Calculated properties

Crystal; Space group; Functional; Result
YUC2; R-3m; r²SCAN; density of states at the Fermi energy 0.36 per eV per atom
CaReO4; Pbcn; r2SCAN shifted to the HSE06 gap; "n(0) 2.36; ion-clamped dielectric constant 5.55; real refractive index (589 nm) 1.66; static electronic birefringence 0.381; double refraction for 589 nm light 0.378; photon energy at which the direct absorption coefficient reaches 1 μm⁻¹ 1.63 eV"
V2Rh5Si; Pbam; r²SCAN; "per-atom electron population of the occupied V(3d) states 3.7; centre of gravity of the occupied V 3d states with respect to the Fermi energy -2.58 eV; per-atom electron population of the occupied Rh(4d) states 8.3; centre of gravity of the occupied Rh 4d states with respect to the Fermi energy -3.29 eV; per-atom electron population of the occupied Si(3p) states 2.8; centre of gravity of the occupied Si 3p states with respect to the Fermi energy -4.79 eV"
BaIrAl9; P6_3/mmc; r²SCAN; "N_5d(E_F) of Ba in states/(eV·Ba atom) 0.37; N_5d(E_F) of Ir in states/(eV·Ir atom) 0.18; N_3p(E_F) of Al in states/(eV·Al atom) 0.27"
CaSb2; Cmcm; r2SCAN+rVV10; "hyperbolic window width 0.74 eV; ⟨ε_2^inter⟩ (800–2500 nm) 30"
NiTi3S6; P-31c; r²SCAN; "avg. Bader vol. (Ni) 10.3 Å³; avg. Bader vol. (Ti) 8.9 Å³; avg. Bader vol. (S) 22.4 Å³"
Tl2AgPaTe4; P2/m; r2SCAN shifted to the HSE06 gap + spin-orbit coupling; "n(0) 3.54; ion-clamped dielectric constant 12.5; real refractive index (589 nm) 3.93; static electronic birefringence 0.416; double refraction for 589 nm light 0.713; photon energy at which the direct absorption coefficient reaches 1 μm⁻¹ 0.94 eV"
Pd3Ag13; Amm2; r²SCAN; product of resistivity and electron mean free path along the least favourable axis 12.5 ×10⁻¹⁶ Ω m²
ErBe13; Fm-3c; r²SCAN; "C11 313 GPa; C12 16.3 GPa; C44 124 GPa"
Mg2Rh3Sb; Cmmm; r²SCAN; density of states at the Fermi energy 0.40 per eV per atom
Ba2Mg2Ag; C2/c; r²SCAN; "absolute value of eQV_zz/h at the magnesium nucleus 2.75 MHz; highest Mg NQR frequency 0.782 MHz; principal component of the electric field gradient at the silver site -3.20 ×10²¹ V/m²; Ag quadrupolar asymmetry parameter η_Q 0.10"
K2HgBrCl3; R-3m; r2SCAN+rVV10 shifted to the HSE06 gap; "n(0) 1.69; ion-clamped dielectric constant 2.85; real refractive index (589 nm) 1.73; static electronic birefringence 0.034; double refraction for 589 nm light 0.042; ν_d 24"